We ran HISS on an O vacancy near the interface of amorphous HfO2 on amorphous In3GaZn2O8 (2.0 Å into the amorphous In3GaZn2O8 from interface 2, total charge 0, reaction: the O vacancy + H2 → 2 H on its cations) (remark: one path at one site in one model; only one step of a longer route, starting from an intermediate; not checked against measurements) and found that its energy of the initial state with respect to the neutral site plus free H2 is 0.94 eV, its ΔETS vs. neutral site + H2(g) is 1.51 eV and its final-state energy, EFS, with the bare neutral site and H2 in the gas phase as the energy zero is 0.56 eV.